First-principles data

Calculations on the (001) surface of Gd2Si2O7 (space group P-1, triclinic) (O-terminated, with O and O beneath) with r2SCAN meta-GGA yield a moment within spheres of topmost atoms (Gd) of 6.83 μB.